First-principles data

cubic Co3Te4 (Fd-3m, #227); LDA (VWN); maximum spin magnetic moment on a single atom: 0.000 μB